At the r²SCAN level, BaLa2AlO4N (No. 140) shows a crystallographic density D_x of 6.25 g/cm^3, an energy above the lowest-energy combination of other phases of 91 meV atom⁻¹ and an E_coh of 6.23 eV atom⁻¹. According to r²SCAN, RbCu (No. 225) (spin-unpolarized) has an atomic volume of 43.4 Å^3/atom. At the HSE level, Nb2O3(CO3)2 (No. 12) shows a calculated bandgap energy of 3.70 eV. According to r²SCAN+rVV10, LiGdHg10Se4S8 (No. 1) has an atomic volume of 25.3 Å^3/atom. According to DD-r²SCANH with spin-orbit coupling, AgAlTe2 (No. 122) has an energy by which the lowest direct gap exceeds the band gap with the DD-r2SCANH functional of 0.00 eV. According to r²SCAN, Fe8BeBAs4 (No. 97) has an atomic volume of 12.4 Å^3/atom. According to r²SCAN, HfNbMoN3 (No. 146) has a bulk elastic modulus of 322 GPa. According to r²SCAN, calcite-type InBO3 has a calculated smallest direct band-gap energy E_g,dir of 4.04 eV. According to r²SCAN, AlV2O6(OH) (No. 65) has an atomic volume of 18.0 Å^3/atom. At the r²SCAN level, CeThZr4N8 (No. 38) shows a crystallographic density D_x of 7.52 g/cm^3, an energy above the lowest-energy combination of other phases of 0 meV atom⁻¹, an E_coh of 6.87 eV atom⁻¹ and a DOS at E_F of 0.01 per eV per atom. At the HSE level, Mg8HfSi7F48 (No. 148) shows a calculated bandgap energy of 10.16 eV. At the r²SCAN level, VRh4Cu3 (No. 12) shows a calculated bandgap energy of 0.00 eV. According to r²SCAN+rVV10, the (10-11) surface of NbO2F (P3121) has an E_vac − E_VBM (semilocal DFT) of 9.08 eV and a χ (semilocal DFT) of 6.04 eV. At the r²SCAN level, a (100)-oriented surface of Rh3In5SiTe (No. 42) (remark: on the Rh2Te side of (100), C next to Rh, O to In and Si) shows an energy barrier for CO2 dissociation from the molecularly adsorbed state (r²SCAN) of 0.14 eV and a r2SCAN energy of CO2 fragments coadsorbed on neighboring sites of -1.36 eV. At the HSE level, Cu2Ga2W3MoO16 (No. 7) shows a calculated bandgap energy of 1.52 eV. At the r²SCAN+rVV10 level, NiPdBe (No. 129) (remark: the magnetic order is undecided) shows a maximum magnetic moment on an individual atom of 0.22 Bohr magnetons, a J_s of 0.06 T, an unsigned degree of spin polarisation at E_F of 22 % and an energy of the lowest non-ferromagnetic order relative to the ferromagnetic state of 3 meV per magnetic atom.